PET-OMAD-S (machine-learned potential) predicts that Sn substituting for Sb in GaAl3Sb4 (space group I-42m) (1 in 20) has an energy of substitution of 0.91 eV. DFT-PBEsol predicts that Zr substituting for Hf (site 1 of 3) in Hf5Rh4Zn (space group P4/mmm) (1 in 20) has an energy of substitution of 0.15 eV. r²SCAN+D3(BJ) predicts that a Si-on-Sb substitution in La₃SbO₃ (space group P1̄) (1/4 substitution) (remark: doubtful) has an energy of substitution of 2.19 eV. DFT-r2SCAN predicts that an Al-on-Be substitution in strontium tetrafluoroberyllate (space group P2₁/c) (1/8 substitution) has an energy of substitution of 2.70 eV. DFT-PBEsol predicts that a Pt-on-W substitution in tetragonal tungstic oxide (space group P4/nmm) (1/8 substitution) (remark: doubtful: the cell isn't fully relaxed) has an energy of substitution of 9.13 eV. DFT-PBEsol gives a Be-on-Si substitution in ditantalum silicide (space group I4/mcm) (1/8 substitution) an energy of substitution of 0.73 eV. DFT-PBEsol gives a Ru-on-Ni substitution in beta-nickel monoaluminide (1/16 substitution) an energy of substitution of 0.02 eV. DFT-PBEsol predicts that Cr substituting for Ge in Hf3Ge2 (space group P4/mbm) (1 in 12) has an energy of substitution of 2.85 eV. DFT-HSE06 gives Hf substituting for Pd in orthorhombic PdSe2 (space group Pbca) (1 in 8) (remark: doubtful: it includes the strain energy of another functional's geometry) an energy of substitution of -1.69 eV. DFT-HSE06 predicts that a vanadium-on-Ag substitution in alpha′-Ag₃In (space group Pm3̄m) (1/24 substitution) (remark: doubtful) has an energy of substitution of 0.40 eV. r²SCAN+rVV10 predicts that a F-on-B substitution (site 2 of 6) in Na₃B₂₀ (space group P2/m) (1/40 substitution) has an energy of substitution of 0.64 eV. PET-OMat-S (machine-learned potential) gives Mg substituting for Si in Ni3Si (space group Pm-3m) (1 in 8) an energy of substitution of 1.41 eV. optPBE-vdW gives P substituting for Se in CaLaSe2 (space group I41/amd) (1 in 16) (remark: doubtful: it includes the strain energy of another functional's geometry) an energy of substitution of 0.54 eV. SevenNet-0 (machine-learned potential) predicts that a Se-on-N substitution (5-fold site) in Rb₂N₃I (space group P4/mbm) (1/12 substitution) has an energy of substitution of 0.61 eV. DFT-r2SCAN gives a Pt-on-Lu substitution in monoclinic fergusonite lutetium orthoniobate (1/4 substitution) an energy of substitution of 11.30 eV. DFT-PBEsol predicts that a Nb-on-Zr substitution in ZrTiAu₆ (space group C2/m) (1/4 substitution) has an energy of substitution of 1.65 eV. DFT-HSE06 gives an I-on-Te substitution (site 2 of 2) in Nb₂Te (space group C2/m) (1/12 substitution) an energy of substitution of 1.27 eV. PET-OMat-S (machine-learned potential) predicts that Na substituting for Nb (5-fold site) in Ba2Nb5O9 (space group P4/mmm) (1 in 10) has an energy of substitution of 0.56 eV. DFT-PBEsol predicts that O substituting for B in Co20Al3B6 (space group Fm-3m) (1 in 6) has an energy of substitution of 1.28 eV. BEEF-vdW predicts that a Cd-on-Zn substitution in Hf₄ZnGaN₂ (space group P6̄m2) (1/4 substitution) has an energy of substitution of 0.37 eV. DFT-PBEsol predicts that a Ni-on-W substitution in strontium tungsten oxide (space group C2/c) (1/4 substitution) (remark: doubtful: it relaxed to a cell whose proportions differ from the given one's by over 8%) has an energy of substitution of 10.77 eV. vdW-DF2 gives V substituting for Ti in Zr3Ti3NiSb2 (space group P31m) (1 in 9) (remark: doubtful: it includes the strain energy of another functional's geometry) an energy of substitution of 0.60 eV. rVV10 predicts that an As-on-Te substitution (site 5 of 5) in HfTi₄Te₁₀ (space group P3̄m1) (1/30 substitution) has an energy of substitution of 0.62 eV. r²SCAN+SOC gives a Mo-on-W substitution (next to 12 V and 2 W) in V₁₃W₃ (space group Amm2) (1/6 substitution) an energy of substitution of -0.14 eV. DFT (LDA) gives a Bi-on-Zr substitution in ZrTiSe₄ (space group P2/m) (1/4 substitution) (remark: doubtful: it includes the strain energy of another functional's geometry) an energy of substitution of 4.02 eV. PET-OMat-S (machine-learned potential) predicts that a Hf-on-Nb substitution in Nb₂Zn₃Ga (space group R3̄m) (1/8 substitution) has an energy of substitution of -0.26 eV. DFT-PBEsol predicts that a La-on-Y substitution (next to 3 S and 3 Se) in Y₈CSe₃S₄ (space group R3̄m) (1/16 substitution) has an energy of substitution of 0.04 eV. DFT-r2SCAN gives an Al-on-Ga substitution in Ba₂PtPdGa₆ (space group R3̄m) (1/18 substitution) an energy of substitution of -0.07 eV. DFT-PBEsol gives a Zr-on-Sc substitution in SrScPt₂In (space group I4̄m2) (1/5 substitution) an energy of substitution of 0.48 eV. TM gives a S-on-O substitution in ruthenium oxide (space group Pa3̄) (1/32 substitution) (remark: doubtful: it includes the strain energy of another functional's geometry) an energy of substitution of 2.32 eV. DFT-PBEsol gives Os substituting for Fe in Mn3Fe2Ge3 (space group P63/mcm) (1 in 8) an energy of substitution of 1.06 eV. DFT-r2SCAN predicts that a Ni-on-Fe substitution in Fe₃Al₂Ge (space group P6₃/mmc) (1/18 substitution) has an energy of substitution of -0.26 eV.